Simulation summary

Compound, Symmetry, Method, Result, experiment
NaPd6Zn2, "P4_2/mnm, no. 136", r2SCAN meta-GGA, ρ_calc 9.83 g/cm^3; E_hull (compound itself excluded from the hull) 92 meV/atom; cohesive energy of the solid 3.47 eV/atom; DOS(EF) 0.43 per eV per atom, -
CdPdO2, "Pmna, no. 53", r2SCAN meta-GGA, ρ_calc 7.43 g/cm^3; E_hull (compound itself excluded from the hull) 47 meV/atom; cohesive energy of the solid 3.59 eV/atom, -
Ca3InP3, Pnma, r2SCAN+rVV10, ρ_calc 3.27 g/cm^3; E_hull (compound itself excluded from the hull) -13 meV/atom; cohesive energy of the solid 4.02 eV/atom, "density = 3.25 g/cm³ (orthorhombic, X-ray density)"
CuPd5Se8, C2/m, r2SCAN meta-GGA, ρ_calc 7.45 g/cm^3; E_hull (compound itself excluded from the hull) 53 meV/atom; cohesive energy of the solid 3.47 eV/atom; DOS(EF) 0.42 per eV per atom, -